Simulation summary

crystal & symmetry & case & measured & functional & remark & result \\
\hline
wurtzite CdS & P63mc & - & band gap = 2.53 eV (wurtzite, 300 K) & PBE0@PBE & - & calculated band gap 2.8 eV \\
Ag1 Ni1 & R-3m, #166 & - & - & GGA-PBE & doubtful & net magnetic moment 0.1 μB/atom \\
Al2 In2 P1 Sb3 & R3m, #160 & - & - & GGA-PBE & without LO-TO splitting & highest zone-center phonon frequency 397 cm-1 \\
O8 Ti3 Zr1 & P-4m2, #115 & under uniaxial strain of -3% in the [001] direction & - & GFN1-xTB (tight binding) & - & volume 11 Å³/atom \\
Ag3AuCu2Sn2 & Amm2 & at 5 GPa & - & MACE-MPA-0 (machine-learned potential) & - & volume 17 Å³/atom \\
Mg3S2Se & P-3m1 & -1% biaxial strain in the (11-20) plane & - & DFT-LDA & - & energy relative to the unstrained cell 1.963 meV/atom; mean in-plane stress, positive in tension -1.742 GPa \\
beta-Pt2Si & - & biaxially strained by -4.5% in the (0001) plane & unstrained Pt2Si (β, Fe2P type, P-62m): a = 6.436, c = 3.569 Å, density = 16.271 g/cm³ (X-ray density) & GGA-PBEsol & - & lattice constant a 6.195 Å; lattice constant c 3.827 Å; density 16.38 g/cm³; mean distance to the nearest neighbour 2.356 Å; shortest distance from Pt to its first shell of neighbours 2.309 Å; strain normal to the (0001) plane 7.885 % \\
Ta & Fm-3m, #225 & - & - & MS2 & doubtful: it includes the strain energy of another functional's geometry & energy relative to the P42/mnm structure 262.4 meV/atom \\